Formula	Space group	Method	Remark	Result
tetragonal MoPt8	#139	r2SCAN	-	density 20.04 g/cm³; mean distance to the nearest neighbour 2.728 Å; lattice constant a 8.375 Å; lattice constant c 3.914 Å; mean distance from the Mo site to its 12 nearest neighbours 2.741 Å
Ag4I3Cl	Pm-3m	vdW-DF-cx	doubtful: it includes the strain energy of another functional's geometry	energy of mixing from AgCl and AgI in the Fm-3m structure 16.72 meV/atom